Relaxed structures from a DFT study of Mg on Si's site next to P on C's site in SiC (P63mc)

They can include metastable forms and reference structures, such as a clean host or a free molecule. Learned potentials proposed many of the starting structures, and made any amorphous part.

A periodic cell (C199MgPSi199, charge -1), relaxed in HSE06:
400
Lattice="15.3638 0 0 -7.6819 13.3055 0 0 0 20.1123" pbc="T T T"
Si 0 0 -0.001
Si 3.072 0 -0.002
Si 6.146 0 0
Si 9.218 0 0
Si 12.292 0 -0.002
Si -1.535 2.662 0
Si 1.535 2.662 0
Si 4.609 2.661 0
Si 7.682 2.661 0
Si 10.755 2.661 0
Si -3.071 5.324 0.003
Si 0 5.323 0.001
Si 3.071 5.324 0.003
Si 6.145 5.322 0
Si 9.218 5.322 0
Si -4.608 7.984 0
Si -1.536 7.983 0.001
Si 1.536 7.983 0.001
Si 4.608 7.984 0
Si 7.682 7.985 -0.002
Si -6.145 10.645 -0.001
Si -3.073 10.643 0
Si 0 10.642 0.003
Si 3.073 10.643 0
Si 6.145 10.645 -0.001
C 0 0 1.882
C 3.071 -0.001 1.879
C 6.145 0.001 1.884
C 9.219 0.001 1.884
C 12.293 -0.001 1.879
C -1.535 2.662 1.882
C 1.535 2.662 1.882
C 4.609 2.661 1.884
C 7.682 2.661 1.882
C 10.755 2.661 1.883
C -3.071 5.323 1.885
C 0 5.323 1.885
C 3.071 5.323 1.885
C 6.146 5.323 1.883
C 9.218 5.323 1.884
C -4.608 7.985 1.882
C -1.536 7.983 1.885
C 1.536 7.983 1.885
C 4.608 7.985 1.882
C 7.682 7.986 1.879
C -6.146 10.645 1.882
C -3.073 10.643 1.882
C 0 10.643 1.885
C 3.073 10.643 1.882
C 6.146 10.645 1.882
Si 0 1.774 2.513
Si 3.07 1.773 2.509
Si 6.148 1.776 2.517
Si 9.216 1.776 2.517
Si 12.293 1.773 2.509
Si -1.536 4.435 2.516
Si 1.536 4.435 2.516
Si 4.608 4.436 2.513
Si 7.682 4.433 2.517
Si 10.756 4.436 2.513
Si -3.073 7.097 2.516
Si 0 7.097 2.516
Si 3.073 7.097 2.516
Si 6.146 7.099 2.509
Si 9.218 7.099 2.509
Si -4.61 9.758 2.513
Si -1.537 9.758 2.516
Si 1.537 9.758 2.516
Si 4.61 9.758 2.513
Si 7.682 9.758 2.513
Si -6.146 12.418 2.513
Si -3.075 12.418 2.509
Si 0 12.417 2.513
Si 3.075 12.418 2.509
Si 6.146 12.418 2.513
C 0 1.773 4.401
C 3.067 1.77 4.393
C 6.148 1.775 4.405
C 9.216 1.775 4.405
C 12.297 1.77 4.393
C -1.536 4.435 4.405
C 1.536 4.435 4.405
C 4.608 4.436 4.399
C 7.682 4.433 4.405
C 10.756 4.436 4.399
C -3.073 7.097 4.405
C 0 7.097 4.406
C 3.073 7.097 4.405
C 6.146 7.104 4.393
C 9.218 7.104 4.393
C -4.61 9.758 4.401
C -1.537 9.758 4.405
C 1.537 9.758 4.405
C 4.61 9.758 4.401
C 7.682 9.76 4.402
C -6.147 12.418 4.402
C -3.079 12.415 4.393
C 0 12.417 4.399
C 3.079 12.415 4.393
C 6.147 12.418 4.402
Si 0 0 5.026
Si 3.071 -0.001 5.024
Si 12.293 -0.001 5.024
Si -1.536 2.659 5.025
Si 1.536 2.659 5.025
Si 4.602 2.657 5.015
Si 10.762 2.657 5.015
Si 0 5.322 5.029
Si 3.075 5.321 5.03
Si 6.146 5.331 5.015
Si 9.218 5.331 5.015
Si 12.289 5.321 5.03
Si -4.611 7.985 5.025
Si -1.537 7.984 5.029
Si 1.537 7.984 5.029
Si 4.611 7.985 5.025
Si 7.682 7.986 5.024
Si -6.146 10.645 5.026
Si -3.075 10.645 5.025
Si 0 10.647 5.03
Si 3.075 10.645 5.025
Si 6.146 10.645 5.026
Si -1.544 13.302 5.015
Si 1.544 13.302 5.015
Si 7.682 2.661 5.058
C 0 -0.001 6.91
C -1.532 2.659 6.908
C 1.532 2.659 6.908
C 4.586 2.652 6.881
C 10.777 2.652 6.881
C -3.073 5.322 6.914
C 0 5.322 6.913
C 3.073 5.322 6.914
C 6.143 5.347 6.881
C 9.221 5.347 6.881
C -4.609 7.989 6.908
C -1.537 7.984 6.913
C 1.536 7.984 6.913
C 4.609 7.989 6.908
C 7.682 7.988 6.908
C -6.147 10.645 6.91
C -3.077 10.642 6.908
C 0 10.645 6.914
C 3.077 10.642 6.908
C 6.147 10.645 6.91
C -4.613 13.303 6.908
C -1.556 13.291 6.881
C 1.556 13.291 6.881
C 4.613 13.303 6.908
C 7.682 2.661 6.956
Si 7.682 0.815 7.524
Si 1.536 0.887 7.54
Si 4.61 0.888 7.533
Si 10.754 0.888 7.533
Si 13.828 0.887 7.54
Si 0 3.546 7.54
Si 3.067 3.544 7.546
Si 12.297 3.544 7.546
Si 6.083 3.585 7.524
Si 9.281 3.585 7.524
Si -1.537 6.209 7.543
Si 1.537 6.209 7.543
Si 4.61 6.216 7.546
Si 7.682 6.208 7.533
Si 10.754 6.216 7.546
Si -3.075 8.872 7.54
Si 0 8.872 7.543
Si 3.075 8.872 7.54
Si 6.146 8.871 7.54
Si 9.218 8.871 7.54
Si -4.61 11.531 7.54
Si -1.543 11.529 7.546
Si 1.543 11.529 7.546
Si 4.61 11.531 7.54
Si 7.682 11.532 7.54
C 7.682 0.629 9.332
C 5.922 3.678 9.332
C 9.442 3.678 9.332
C 1.533 0.885 9.433
C 4.608 0.887 9.427
C 10.756 0.886 9.427
C 13.831 0.885 9.433
C 0 3.549 9.43
C 3.025 3.544 9.436
C 12.339 3.544 9.436
C -1.533 6.212 9.434
C 1.533 6.212 9.434
C 7.682 6.211 9.427
C 4.589 6.253 9.436
C 10.775 6.253 9.436
C -3.072 8.87 9.43
C 0 8.867 9.434
C 3.072 8.87 9.43
C 6.146 8.875 9.433
C 9.218 8.875 9.433
C -4.613 11.53 9.433
C -1.564 11.493 9.436
C 1.564 11.493 9.436
C 4.613 11.53 9.433
C 7.682 11.532 9.433
Mg 7.682 2.662 9.525
Si 3.076 0.002 10.049
Si 12.288 0.002 10.049
Si 4.588 2.681 10.029
Si 10.776 2.681 10.029
Si -3.072 5.323 10.047
Si 3.072 5.323 10.047
Si 6.118 5.331 10.029
Si 9.246 5.331 10.029
Si 7.682 7.98 10.049
Si 0 10.644 10.047
Si -1.53 13.278 10.029
Si 1.53 13.278 10.029
Si -1.52 2.661 10.052
Si 1.52 2.661 10.052
Si 0 5.322 10.05
Si -4.601 7.998 10.052
Si -1.537 7.984 10.05
Si 1.537 7.984 10.05
Si 4.601 7.998 10.052
Si -6.147 10.646 10.053
Si -3.081 10.63 10.052
Si 3.081 10.63 10.052
Si 6.147 10.646 10.053
Si -7.682 13.304 10.053
P 7.682 2.661 11.843
C 0 -0.001 11.943
C -1.517 2.661 11.943
C 1.517 2.661 11.943
C 4.553 2.662 11.941
C 10.811 2.662 11.941
C -3.07 5.324 11.941
C 0 5.324 11.94
C 3.07 5.324 11.941
C 6.117 5.371 11.941
C 9.247 5.37 11.941
C -4.6 8 11.943
C -1.535 7.983 11.94
C 1.535 7.983 11.94
C 4.6 8 11.943
C 7.682 7.991 11.943
C -6.146 10.645 11.943
C -3.082 10.628 11.943
C 0 10.642 11.941
C 3.082 10.628 11.943
C 6.146 10.645 11.943
C -4.615 13.302 11.943
C -1.564 13.257 11.941
C 1.564 13.257 11.941
C 4.615 13.302 11.943
Si 5.973 1.674 12.633
Si 9.391 1.674 12.633
Si 0 1.773 12.573
Si 3.038 1.776 12.567
Si 12.326 1.776 12.567
Si -1.534 4.436 12.567
Si 1.534 4.436 12.567
Si 4.605 4.438 12.573
Si 10.759 4.438 12.573
Si 7.682 4.635 12.633
Si -3.071 7.098 12.567
Si 0 7.097 12.566
Si 3.071 7.098 12.567
Si 6.127 7.126 12.567
Si 9.237 7.126 12.567
Si -4.611 9.758 12.573
Si -1.537 9.756 12.567
Si 1.537 9.756 12.567
Si 4.611 9.758 12.573
Si 7.682 9.761 12.568
Si -6.149 12.417 12.568
Si -3.089 12.388 12.567
Si 0 12.414 12.573
Si 3.089 12.388 12.567
Si 6.149 12.417 12.568
C 0 1.773 14.467
C 3.063 1.773 14.466
C 6.114 1.756 14.502
C 9.25 1.756 14.502
C 12.3 1.773 14.466
C -1.536 4.435 14.463
C 1.536 4.435 14.463
C 4.61 4.435 14.471
C 10.753 4.435 14.471
C 7.682 4.472 14.502
C -3.073 7.097 14.463
C 0 7.097 14.461
C 3.073 7.097 14.463
C 6.142 7.105 14.466
C 9.222 7.105 14.466
C -4.611 9.758 14.467
C -1.537 9.757 14.463
C 1.537 9.757 14.463
C 4.611 9.758 14.467
C 7.682 9.76 14.463
C -6.147 12.418 14.463
C -3.079 12.411 14.466
C 0 12.42 14.471
C 3.079 12.411 14.466
C 6.147 12.418 14.463
Si 0 -0.001 15.084
Si -1.533 2.662 15.086
Si 1.533 2.662 15.086
Si 4.592 2.663 15.103
Si 7.682 2.661 15.059
Si 10.772 2.663 15.103
Si -3.071 5.323 15.084
Si 0 5.323 15.082
Si 3.071 5.323 15.084
Si 6.136 5.337 15.103
Si 9.228 5.337 15.103
Si -4.607 7.987 15.086
Si -1.536 7.983 15.082
Si 1.536 7.983 15.082
Si 4.607 7.987 15.086
Si 7.682 7.988 15.084
Si -6.146 10.645 15.084
Si -3.074 10.641 15.086
Si 0 10.643 15.084
Si 3.074 10.641 15.086
Si 6.146 10.645 15.084
Si -4.613 13.304 15.084
Si -1.544 13.29 15.103
Si 1.544 13.29 15.103
Si 4.613 13.304 15.084
C 0 0 16.971
C 3.072 0 16.971
C 12.292 0 16.971
C -1.535 2.663 16.973
C 1.535 2.663 16.973
C 4.602 2.664 16.983
C 7.682 2.661 16.958
C 10.761 2.664 16.983
C -3.071 5.324 16.972
C 0 5.323 16.97
C 3.071 5.324 16.972
C 6.14 5.327 16.983
C 9.224 5.327 16.983
C -4.607 7.984 16.973
C -1.536 7.983 16.97
C 1.536 7.983 16.97
C 4.607 7.984 16.973
C 7.682 7.985 16.971
C -6.146 10.645 16.971
C -3.072 10.643 16.973
C 0 10.642 16.972
C 3.072 10.643 16.973
C 6.146 10.645 16.971
C -1.538 13.299 16.983
C 1.538 13.299 16.983
Si 1.536 0.888 17.599
Si 4.607 0.886 17.603
Si 7.682 0.887 17.599
Si 10.757 0.886 17.603
Si 13.828 0.888 17.599
Si 0 3.55 17.6
Si 6.146 3.548 17.599
Si 9.218 3.548 17.599
Si 3.069 3.551 17.606
Si 12.295 3.551 17.606
Si -1.535 6.21 17.599
Si 1.535 6.21 17.599
Si 4.605 6.211 17.606
Si 7.682 6.212 17.604
Si 10.759 6.211 17.606
Si -3.071 8.87 17.6
Si 0 8.869 17.599
Si 3.071 8.87 17.6
Si 6.145 8.871 17.599
Si 9.219 8.871 17.599
Si -4.609 11.531 17.599
Si -1.536 11.527 17.606
Si 1.536 11.527 17.606
Si 4.609 11.531 17.599
Si 7.682 11.532 17.599
C 1.536 0.888 19.489
C 4.608 0.887 19.492
C 7.682 0.888 19.49
C 10.756 0.887 19.492
C 13.828 0.888 19.489
C 0 3.55 19.49
C 3.071 3.55 19.494
C 6.146 3.548 19.49
C 9.217 3.548 19.49
C 12.293 3.55 19.494
C -1.535 6.21 19.491
C 1.535 6.21 19.491
C 4.607 6.21 19.494
C 7.682 6.211 19.492
C 10.757 6.21 19.494
C -3.071 8.87 19.49
C 0 8.87 19.491
C 3.071 8.87 19.49
C 6.145 8.871 19.489
C 9.219 8.871 19.489
C -4.609 11.531 19.489
C -1.536 11.53 19.494
C 1.536 11.53 19.494
C 4.609 11.531 19.489
C 7.682 11.532 19.49

A periodic cell (C199MgPSi199, charge +1, net moment 2 μB), relaxed in DD-r2SCAN (15.1% exact exchange):
400
Lattice="15.3472 0 0 -7.6736 13.291 0 0 0 20.0951" pbc="T T T"
Si -0.001 0 -0.001
Si 3.067 -0.001 -0.001
Si 6.138 0 0
Si 9.208 0.001 0
Si -1.535 2.659 -0.001
Si 1.532 2.659 0
Si 4.603 2.658 0
Si 7.673 2.659 -0.001
Si 10.742 2.658 -0.001
Si -3.069 5.317 0
Si -0.001 5.317 0
Si 3.067 5.318 0.002
Si 6.139 5.317 0
Si 9.207 5.317 -0.001
Si -4.604 7.975 -0.001
Si -1.535 7.974 0
Si 1.534 7.975 0.001
Si 4.603 7.976 -0.001
Si -6.14 10.633 -0.001
Si -3.071 10.631 0
Si 0 10.631 0.002
Si 3.069 10.632 -0.001
Si 6.138 10.633 -0.001
C 0 0 1.882
C 3.068 0 1.881
C 6.139 0.001 1.885
C 9.208 0.002 1.884
C 12.279 -0.001 1.879
C -1.533 2.659 1.881
C 1.534 2.659 1.882
C 4.605 2.658 1.885
C 7.674 2.659 1.883
C 10.743 2.658 1.883
C -3.068 5.318 1.882
C 0 5.317 1.884
C 3.068 5.318 1.884
C 6.14 5.317 1.884
C 9.207 5.317 1.883
C -4.603 7.976 1.881
C -1.534 7.975 1.884
C 1.534 7.975 1.884
C 4.603 7.976 1.882
C 7.673 7.977 1.879
C -6.139 10.634 1.882
C -3.07 10.632 1.882
C 0 10.632 1.884
C 3.069 10.632 1.882
C 6.139 10.634 1.882
Si 0 1.772 2.509
Si 3.066 1.771 2.505
Si 6.141 1.774 2.51
Si 9.207 1.775 2.511
Si 12.281 1.771 2.504
Si -1.534 4.431 2.51
Si 1.534 4.431 2.51
Si 4.602 4.433 2.507
Si 7.674 4.429 2.511
Si 10.745 4.432 2.507
Si -3.069 7.09 2.51
Si 0 7.089 2.511
Si 3.069 7.09 2.51
Si 6.139 7.093 2.504
Si 9.208 7.093 2.504
Si -4.605 9.748 2.509
Si -1.535 9.746 2.51
Si 1.535 9.747 2.51
Si 4.605 9.748 2.508
Si 7.674 9.749 2.509
Si -6.14 12.405 2.509
Si -3.072 12.404 2.505
Si 0 12.403 2.507
Si 3.073 12.404 2.504
Si 6.14 12.405 2.509
C 0.001 1.771 4.398
C 3.065 1.77 4.393
C 6.142 1.775 4.408
C 9.208 1.775 4.408
C 12.285 1.769 4.389
C -1.534 4.431 4.4
C 1.535 4.431 4.401
C 4.603 4.432 4.397
C 7.675 4.43 4.408
C 10.746 4.433 4.395
C -3.069 7.09 4.4
C 0.001 7.09 4.401
C 3.07 7.09 4.401
C 6.14 7.097 4.392
C 9.209 7.098 4.389
C -4.605 9.749 4.398
C -1.535 9.748 4.401
C 1.536 9.748 4.401
C 4.606 9.749 4.398
C 7.674 9.75 4.399
C -6.139 12.405 4.4
C -3.075 12.404 4.393
C 0.001 12.404 4.397
C 3.076 12.403 4.392
C 6.141 12.405 4.399
Si 0.001 0.001 5.019
Si 3.066 -0.001 5.017
Si 12.283 0 5.016
Si -1.531 2.658 5.017
Si 1.532 2.658 5.016
Si 4.594 2.656 5.001
Si 7.677 2.661 5.034
Si 10.758 2.657 5.004
Si -3.068 5.318 5.02
Si 0 5.318 5.02
Si 3.068 5.319 5.018
Si 6.138 5.329 5.001
Si 9.214 5.331 5.004
Si -4.603 7.979 5.017
Si -1.534 7.975 5.02
Si 1.535 7.975 5.02
Si 4.605 7.979 5.016
Si 7.676 7.98 5.016
Si -6.139 10.634 5.019
Si -3.071 10.632 5.016
Si 0 10.631 5.018
Si 3.073 10.632 5.016
Si 6.141 10.635 5.019
Si -1.542 13.285 5.001
Si 1.544 13.285 5.001
C 0.002 0 6.905
C 3.068 0 6.905
C 12.283 -0.001 6.903
C 10.773 2.65 6.874
C -1.526 2.657 6.9
C 1.532 2.657 6.901
C 4.582 2.651 6.884
C -3.067 5.319 6.906
C 0.002 5.318 6.905
C 3.069 5.318 6.906
C 6.136 5.343 6.882
C 9.215 5.348 6.874
C -4.601 7.984 6.9
C -1.533 7.976 6.905
C 1.536 7.976 6.905
C 4.605 7.982 6.901
C 7.675 7.981 6.903
C -6.139 10.636 6.905
C -3.073 10.632 6.901
C 0.001 10.633 6.906
C 3.076 10.631 6.901
C 6.141 10.635 6.905
C -1.553 13.276 6.884
C 1.555 13.277 6.882
C 7.681 2.664 6.98
Si 7.677 0.813 7.465
Si 1.532 0.886 7.533
Si 4.597 0.883 7.526
Si 10.753 0.889 7.523
Si 13.817 0.887 7.532
Si 0.002 3.546 7.531
Si 3.054 3.547 7.529
Si 12.296 3.546 7.534
Si 6.077 3.585 7.465
Si 9.308 3.603 7.512
Si -1.532 6.205 7.534
Si 1.533 6.205 7.533
Si 4.597 6.218 7.527
Si 7.681 6.211 7.523
Si 10.753 6.219 7.534
Si -3.068 8.863 7.531
Si 0.001 8.859 7.533
Si 3.071 8.862 7.529
Si 6.141 8.865 7.532
Si 9.211 8.865 7.532
Si -4.606 11.518 7.533
Si -1.541 11.505 7.529
Si 1.544 11.506 7.527
Si 4.609 11.519 7.532
Si 7.675 11.52 7.533
C 7.67 0.571 9.335
C 5.864 3.7 9.335
C 9.436 3.676 9.321
C 1.532 0.885 9.426
C 4.601 0.885 9.427
C 10.749 0.891 9.42
C 13.819 0.886 9.425
Mg 7.694 2.671 9.415
C 0.009 3.548 9.421
C 3.037 3.548 9.423
C 12.33 3.545 9.423
C -1.528 6.207 9.424
C 1.533 6.206 9.424
C 4.584 6.233 9.42
C 7.68 6.206 9.419
C 10.769 6.249 9.423
C -3.062 8.867 9.421
C 0.002 8.859 9.424
C 3.068 8.861 9.42
C 6.141 8.865 9.425
C 9.211 8.867 9.425
C -4.607 11.518 9.426
C -1.548 11.489 9.423
C 1.551 11.488 9.42
C 4.609 11.52 9.425
C 7.675 11.52 9.425
Si 12.287 0.001 10.045
Si -1.513 2.659 10.047
Si 10.779 2.683 10.025
Si -3.062 5.322 10.04
Si 0.001 5.319 10.046
Si 3.061 5.324 10.048
Si 9.247 5.336 10.025
Si -4.594 7.994 10.047
Si -1.533 7.975 10.045
Si 1.535 7.975 10.046
Si 4.602 7.996 10.049
Si 7.678 7.983 10.045
Si 0.002 10.623 10.048
Si 3.086 10.621 10.049
Si 6.143 10.636 10.047
Si 9.205 10.634 10.048
Si 7.672 13.288 10.048
Si 4.54 2.643 10.07
Si 1.516 2.654 10.05
Si 6.126 5.383 10.06
Si -3.083 10.62 10.05
Si -1.581 13.244 10.07
Si 1.586 13.248 10.06
Si -4.618 13.284 10.051
P 7.634 2.636 11.768
C 15.345 -0.001 11.933
C -1.519 2.659 11.932
C 1.514 2.659 11.933
C 4.538 2.655 11.947
C 10.793 2.661 11.926
C -3.067 5.319 11.929
C -0.001 5.318 11.93
C 3.064 5.319 11.932
C 6.108 5.367 11.939
C 9.235 5.359 11.926
C -4.596 7.989 11.932
C -1.534 7.974 11.93
C 1.533 7.974 11.93
C 4.594 7.989 11.932
C 7.673 7.982 11.933
C -3.08 10.615 11.933
C -0.001 10.628 11.932
C 3.077 10.618 11.932
C 6.139 10.633 11.933
C 9.206 10.633 11.933
C -1.571 13.236 11.947
C 1.562 13.24 11.939
C -4.615 13.286 11.938
C 4.609 13.288 11.933
Si 5.95 1.664 12.641
Si 9.376 1.677 12.605
Si -0.006 1.77 12.567
Si 3.018 1.767 12.575
Si 12.312 1.773 12.561
Si -1.533 4.432 12.56
Si 1.527 4.432 12.563
Si 4.588 4.438 12.575
Si 10.751 4.436 12.565
Si 7.674 4.624 12.605
Si -3.068 7.09 12.56
Si -0.002 7.088 12.56
Si 3.065 7.093 12.563
Si 6.121 7.128 12.57
Si 9.225 7.119 12.561
Si -4.61 9.744 12.567
Si -1.538 9.74 12.563
Si 1.536 9.742 12.563
Si 4.606 9.749 12.566
Si 7.673 9.752 12.563
Si -6.149 12.4 12.565
Si -3.101 12.364 12.575
Si -0.002 12.389 12.575
Si 3.094 12.371 12.57
Si 6.142 12.403 12.563
C -0.001 7.088 14.45
C -0.003 1.77 14.455
C 3.056 1.769 14.461
C 6.105 1.753 14.491
C 9.226 1.759 14.467
C 12.282 1.771 14.452
C -1.536 4.43 14.451
C 1.532 4.43 14.452
C 4.602 4.428 14.46
C 10.741 4.43 14.455
C 7.671 4.453 14.467
C -3.071 7.089 14.451
C 3.068 7.089 14.452
C 6.134 7.096 14.456
C 9.209 7.094 14.452
C -4.608 9.746 14.455
C -1.537 9.746 14.452
C 1.534 9.746 14.452
C 4.603 9.747 14.454
C 7.672 9.748 14.452
C -6.144 12.403 14.454
C -3.08 12.396 14.461
C -0.004 12.405 14.46
C 3.073 12.398 14.456
C 6.138 12.404 14.452
Si 15.344 -0.001 15.077
Si -1.534 2.66 15.077
Si 1.525 2.659 15.081
Si 4.581 2.659 15.098
Si 7.669 2.656 15.055
Si 10.756 2.661 15.086
Si -3.068 5.318 15.074
Si -0.003 5.317 15.074
Si 3.063 5.318 15.077
Si 6.127 5.328 15.088
Si 9.217 5.327 15.086
Si -4.603 7.976 15.077
Si -1.536 7.973 15.074
Si 1.532 7.974 15.074
Si 4.599 7.978 15.079
Si 7.673 7.979 15.077
Si -3.074 10.625 15.081
Si -0.002 10.627 15.077
Si 3.069 10.628 15.079
Si 6.138 10.633 15.076
Si 9.205 10.632 15.077
Si -4.614 13.286 15.082
Si -1.546 13.271 15.098
Si 1.538 13.277 15.088
Si 4.607 13.289 15.077
C 7.671 2.658 16.943
C 3.066 -0.001 16.961
C 12.277 0 16.958
C 15.345 0 16.958
C -1.536 2.659 16.958
C 1.531 2.659 16.961
C 4.596 2.659 16.97
C 10.744 2.659 16.962
C -3.07 5.317 16.957
C -0.002 5.317 16.956
C 3.066 5.317 16.959
C 6.135 5.319 16.963
C 9.209 5.318 16.962
C -4.605 7.974 16.958
C -1.536 7.974 16.956
C 1.533 7.974 16.956
C 4.601 7.975 16.959
C 7.672 7.975 16.958
C -3.071 10.63 16.961
C -0.002 10.631 16.959
C 3.068 10.631 16.959
C 6.138 10.633 16.957
C 9.206 10.632 16.958
C -1.538 13.284 16.97
C 1.534 13.287 16.963
Si 1.531 0.886 17.588
Si 4.599 0.884 17.593
Si 7.672 0.885 17.586
Si 10.744 0.885 17.588
Si 13.812 0.887 17.586
Si -0.003 3.546 17.588
Si 3.063 3.547 17.594
Si 6.137 3.544 17.586
Si 9.207 3.544 17.584
Si 12.279 3.546 17.589
Si -1.535 6.203 17.586
Si 1.531 6.203 17.587
Si 4.599 6.204 17.59
Si 7.672 6.205 17.588
Si 10.745 6.203 17.589
Si -3.07 8.858 17.588
Si -0.002 8.859 17.587
Si 3.067 8.86 17.588
Si 6.137 8.861 17.586
Si 9.208 8.861 17.586
Si -4.606 11.517 17.588
Si -1.536 11.513 17.594
Si 1.533 11.515 17.59
Si 4.603 11.518 17.586
Si 7.672 11.519 17.586
C 1.533 0.887 19.475
C 4.602 0.886 19.478
C 7.673 0.887 19.474
C 10.743 0.886 19.475
C 13.812 0.887 19.474
C -0.001 3.546 19.475
C 3.067 3.546 19.479
C 6.139 3.544 19.474
C 9.206 3.544 19.472
C 12.277 3.545 19.476
C -1.535 6.203 19.474
C 1.533 6.203 19.475
C 4.603 6.203 19.477
C 7.673 6.203 19.475
C 10.743 6.202 19.476
C -3.069 8.86 19.475
C -0.001 8.86 19.475
C 3.068 8.86 19.475
C 6.137 8.861 19.473
C 9.208 8.861 19.474
C -4.605 11.518 19.475
C -1.535 11.517 19.479
C 1.533 11.518 19.477
C 4.603 11.518 19.473
C 7.673 11.519 19.474
Si 12.278 -0.001 20.093
Si 7.673 7.977 20.093
